Computed values

Q: What does HSE06 give for monoclinic ordered KI0.5Br1.5 (C2/m)?
A: The calculated electronic band gap is 3.07 eV.

Q: What does HISS give for the (11-20) surface of rhombohedral Cr2AlC (chromium aluminum carbide) (R3m) (slab thickness = 5.6 Å)?
A: The calculated electronic band gap is 0.00 eV.
In the lab, bulk Cr2AlC (MAX phase) shows a band gap of 0 eV (metallic, no gap).

Q: What does HSE06 give for the (001) surface of SiN2 (Pa-3) (11.1 Å film)?
A: The calculated electronic band gap is 4.82 eV.

Q: What does OFR2 give for monoclinic In4SSeTe4 (Cm)?
A: The calculated electronic band gap is 0.00 eV.

Task: estimate the HISS result for a (100)-cut slab of Ti-Ru-Fe compound Ti6RuFe (approximately 11 Å in thickness, {110}-oriented in the parent tetragonal frame, nickel in place of the outermost iron).
Answer: calculated electronic band gap 0.00 eV

Task: estimate the HSE06 result for a (001) film of La3Pt2Cu4 (about 8 Å thick ({10-11} on the underlying hexagonal axes)).
Answer: calculated electronic band gap 0.00 eV

Q: What does HSE06 give for orthorhombic zirconium palladium silicide (ZrPd2Si2) (Cmc21)?
A: The calculated electronic band gap is 0.00 eV.

Q: What does HSE06 give for the (11-20) surface of Rb2MnHgCl6 (R-3) (10.9 Å film) (remark: not the ground state)?
A: The calculated electronic band gap is 3.38 eV.